Calculated properties

Formula; System; Method; Remark; E_def,surf [eV]; Energy cost of distorting the adsorbate from its free geometry to its adsorbed geometry [eV]; Adsorbate-surface interaction energy E_int at the adsorbed geometry [eV]; non-local van der Waals contribution to the adsorption energy [eV]
octafluorocyclobutane adsorbed on α-cristobalite SiO2(101) with 4.9 Si-CH3 per nm²; not dissociated, surface concentration 0.61E14 cm-2; r2SCAN+rVV10; -; 0.01; 0.00; -0.34; -0.26
Zr(NMe2)4 adsorbed on fluorinated monoclinic HfO2(001), with 7.6 bridging F per nm²; not dissociated, surface concentration 0.95E14 cm-2; r2SCAN+rVV10; "one of several forms of this termination; the surface is metastable, as it has a lower form"; 1.38; 2.52; -7.48; -1.21
AlMe3 adsorbed on bare C54-TiSi2(001); coverage 0.64 per nm², intact; r2SCAN+rVV10; "the thin slab distorts; the surface is metastable, as it has a lower form; a bond of the surface opens"; 0.68; 1.86; -4.49; -0.48
MeCHO adsorbed on bare β-Mo2N(001); not dissociated, surface concentration 0.69E14 cm-2; r2SCAN+rVV10; the surface is metastable, as it has a lower form; 0.38; 2.08; -4.69; -0.39